Task: estimate the r2SCAN+rVV10 result for a neutral Ca atom on Al's site in clean AlN(11-20) surface (1.07 nm² surface cell) (remark: includes a rearrangement of the surface).
Answer: mean length of the Ca atom's bonds to the host (in the top atomic layer) 2.42 Å, mean length of the Ca atom's bonds to the host (in the second atomic layer) 2.41 Å, mean length of the Ca atom's bonds to the host (in the third atomic layer) 2.35 Å and mean length of the Ca atom's bonds to the host (in the fourth atomic layer) 2.35 Å